DFT results

crystal  system  functional  remark  initial-state contribution to the O 1s binding energy shift from the average over O atoms in the defect-free film [eV]  change in the atom's initial-state O 1s binding energy on introducing the defect [eV]
low-density amorphous InGaZnO<sub>4</sub> (4.75 g/cm³)  O atom (of a hydroxyl; neighbours Zn at 2.02 Å (which has 4 O), In at 2.09 Å (5 O); H at 0.982 Å; 0.98 Å from the defect) at interstitial H (charge -1; as a hydroxyl; nearest metals Zn at 2.4 Å, In at 2.6 Å, In at 2.6 Å, In at 2.9 Å and Zn at 3.2 Å)  r2SCAN meta-GGA  not checked against measurements; a learned potential made the glass; it may ionize in a larger cell; metals trap two of the electrons, and in HSE06 such forms are almost never as stable as charge +1; without the cell's charged background, about 0.2 eV higher per unit of positive charge; with the core hole its sign may differ  0.54  0.49